Computed values

surface-bound CH<sub>3</sub>N(CH<sub>3</sub>)CH<sub>2</sub>CH<sub>2</sub>NCH<sub>2</sub> on aluminum-terminated NiAl(100) by rev-vdW-DF2 → ΔZPE of adsorption 0.06 eV, net adsorbate charge (Bader partitioning of the electron density) -1.76 e, work function change upon adsorption at one adsorbate per 1.0 nm² -1.30 eV, highest-frequency harmonic mode of the adsorbate 3007 cm⁻¹